Relaxed structures from a DFT study of the reaction MoO2(acac)2* → MoO(acac)2* + O* on Mo(110) precovered with 1.7 acac per nm²

They can include metastable forms and reference structures, such as a clean host or a free molecule. Learned potentials proposed many of the starting structures, and made any amorphous part.

A slab (C15H21Mo100O6), relaxed in rev-vdW-DF2 with the first 50 atoms held:
142
Lattice="13.6343 0 0 -4.5448 12.8545 0 0 0 27.5" pbc="T T F"
Mo 0 0 6
Mo 2.727 0 6
Mo 5.454 0 6
Mo 8.181 0 6
Mo 10.907 0 6
Mo -0.909 2.571 6
Mo 1.818 2.571 6
Mo 4.545 2.571 6
Mo 7.272 2.571 6
Mo 9.998 2.571 6
Mo -1.818 5.142 6
Mo 0.909 5.142 6
Mo 3.636 5.142 6
Mo 6.363 5.142 6
Mo 9.089 5.142 6
Mo -2.727 7.713 6
Mo 0 7.713 6
Mo 2.727 7.713 6
Mo 5.454 7.713 6
Mo 8.181 7.713 6
Mo -3.636 10.284 6
Mo -0.909 10.284 6
Mo 1.818 10.284 6
Mo 4.545 10.284 6
Mo 7.272 10.284 6
Mo 0.909 1.286 8.226
Mo 3.636 1.286 8.226
Mo 6.363 1.286 8.226
Mo 9.089 1.286 8.226
Mo 11.816 1.286 8.226
Mo 0 3.856 8.226
Mo 2.727 3.856 8.226
Mo 5.454 3.856 8.226
Mo 8.181 3.856 8.226
Mo 10.907 3.856 8.226
Mo -0.909 6.427 8.226
Mo 1.818 6.427 8.226
Mo 4.545 6.427 8.226
Mo 7.272 6.427 8.226
Mo 9.999 6.427 8.226
Mo -1.818 8.998 8.226
Mo 0.909 8.998 8.226
Mo 3.636 8.998 8.226
Mo 6.363 8.998 8.226
Mo 9.089 8.998 8.226
Mo -2.727 11.569 8.226
Mo 0 11.569 8.226
Mo 2.727 11.569 8.226
Mo 5.454 11.569 8.226
Mo 8.181 11.569 8.226
Mo 9.964 2.575 10.444
Mo 12.705 2.553 10.435
Mo 0.88 5.11 10.437
Mo 6.375 5.155 10.444
Mo -2.705 7.733 10.413
Mo 0.007 7.713 10.44
Mo 5.459 7.743 10.431
Mo 8.193 7.705 10.438
Mo -3.633 10.288 10.449
Mo 1.804 10.268 10.414
Mo 7.275 10.286 10.436
Mo -4.531 12.849 10.44
Mo 0.897 12.839 10.421
Mo 6.357 12.846 10.45
Mo 2.724 0.012 10.455
Mo 8.172 0.017 10.498
Mo 1.799 2.586 10.458
Mo 4.55 2.578 10.483
Mo 7.253 2.581 10.485
Mo 3.646 5.132 10.497
Mo 9.1 5.131 10.489
Mo 11.808 5.14 10.506
Mo 2.751 7.71 10.476
Mo -0.909 10.291 10.46
Mo 4.527 10.302 10.456
Mo 6.394 9.025 12.538
Mo 3.629 1.226 12.567
Mo 0.906 1.298 12.572
Mo 11.866 1.281 12.554
Mo 1.792 6.444 12.578
Mo 7.25 6.449 12.581
Mo -1.818 9.007 12.562
Mo 0.876 9.011 12.565
Mo 3.583 8.994 12.629
Mo 9.105 8.996 12.585
Mo 2.693 11.535 12.636
Mo -2.753 11.57 12.602
Mo -0.02 11.564 12.569
Mo 5.532 11.566 12.623
Mo 8.193 11.579 12.591
Mo 6.271 1.23 12.709
Mo 9.171 1.228 12.674
Mo 10.907 3.738 12.696
Mo -0.008 3.835 12.681
Mo 2.695 3.869 12.68
Mo 5.404 3.944 12.708
Mo 8.07 3.897 12.697
Mo -0.933 6.46 12.682
Mo 4.669 6.502 12.735
Mo 10.014 6.532 12.669
O 7.904 2.09 14.082
O 9.512 4.226 14.238
O 4.134 3.713 14.329
O -0.217 5.125 14.287
O 3.815 7.746 14.315
O 4.827 12.633 14.287
C -1.534 4.618 14.543
C 2.765 5.63 14.532
C 4.19 5.125 14.578
C 9.761 5.559 14.639
C 11.193 5.836 14.573
C 2.596 7.081 14.594
C 3.636 11.976 14.656
C 2.429 12.798 14.708
C 6.874 1.401 14.764
H 2.058 5.054 15.153
H -2.097 6.632 15.255
H 1.618 12.333 15.28
H 1.484 8.755 15.414
H 7.846 5.984 15.539
H 4.632 10.254 15.511
H -0.784 2.956 15.71
C 1.762 7.719 15.674
H 6.188 3.146 15.795
C 12.097 3.753 15.791
H 5.974 5.105 15.824
C 8.917 6.038 15.786
H 0.84 7.143 15.829
C 3.861 10.992 15.78
H 11.113 3.287 15.942
C 4.931 5.444 15.863
C 6.345 2.08 15.986
H 4.935 6.528 16.038
H 9.156 7.084 16.025
H 2.935 10.452 16.016
H 5.382 1.641 16.279
H 2.33 7.745 16.624
H -1.298 4.377 16.674
H 4.429 4.945 16.713
H 9.1 5.415 16.683
H 4.194 11.533 16.685
H 7.058 1.969 16.824
